{"formula": "4-cation-layer (0001) free-standing slab of La2O3 in the hexagonal P-3m1 phase", "case": "indexed on a 3.9 × 3.9 × 6.1 Å cell, 2×2 cell, with 1 × (O replaced by 2 Cl) on each face per 53 Å² cell", "xc": "r²SCAN+rVV10", "remark": "not checked against measurements; the film left that phase as it relaxed, and what it became depends on the search", "⟨M–Cl⟩ bond length of 3-coordinated surface Cl atoms [angstrom]": 2.99, "average Bader charge of surface Cl_3c [e]": -0.76, "⟨M–O⟩ bond length of 3-coordinated surface O atoms [angstrom]": 2.28, "average Bader charge of surface O_3c [e]": -1.32, "⟨M–O⟩ bond length of 4-coordinated surface O atoms [angstrom]": 2.46, "average Bader charge of surface O_4c [e]": -1.37}